{"formula": "AlInSrTe4", "case": "(100) slab, about 12 Å thick (on the ordered crystal's own axes)", "xc": "HISS", "E_vac − E_CBM [eV]": 4.14}